Computed values

Compound  Space group  Case  Method  Remark  Result  measured
MoCrAs4  Cm  -  DFT-PBEsol  -  formation energy -0.25 eV/atom  -
tetragonal O4SiZn2  I-42d  substitutional vanadium on the silicon site, 1 in 4  DFT-r2SCAN  -  net spin moment of the cell 1 μB; largest spin moment on one atom 0.800 μB  -
Au3Ag7  C2/m  (100) surface, 7.9 Å film  DFT-r2SCAN  -  density of states within about 0.2 eV of the Fermi level 0.285 states/eV per atom  -
In3Ga2P2As3  Cm  -  HISS  -  mean electron effective mass 0.07 m_e  -
TiPt6Zn  P4/mmm  -  SevenNet-l3i5 (machine-learned potential)  -  volume 15.3 Å³/atom  -
monoclinic FeMn2Ni8Pt  Cm  -  r²SCAN+rVV10  -  density of states within about 0.4 eV of the Fermi level 0.512 states/eV per atom; spin polarisation near the Fermi level -34.91 %; largest spin moment on one atom 3.689 μB  -
low cristobalite (O2Si)  -  (001) slab, 8.8 Å film  PET-MAD-S 1.6 (machine-learned potential)  -  surface energy 2.17 J/m2  O2Si (phase not stated): mean surface energy = 0.287 J/m² (surface free energy in vacuo)
(100)-oriented orthorhombic NiScSi3 surface  Cmmm  5.7 Å film  DFT-r2SCAN  -  surface energy 1.69 J/m2  -
monoclinic NbO10SbTa2  Cm  substitutional nitrogen on the oxygen site (NO) (site 2 of 8), 10% N  DFT-PBEsol  -  net spin moment of the cell 1 μB  -
famatinite Cu3S4Sb  I-42m  substitutional silver on the antimony site (AgSb), 1 in 4  r²SCAN+D3(BJ)  -  density of states within about 0.4 eV of the Fermi level 0.406 states/eV per atom  -
CmO2  Fm-3m  -  PBEsol+SOC  doubtful  density of states within about 0.2 eV of the Fermi level 0.665 states/eV per atom  -
cubic BaFeO3  Pm-3m  -  DFT-r2SCAN  doubtful  spin polarisation near the Fermi level 38.47 %  -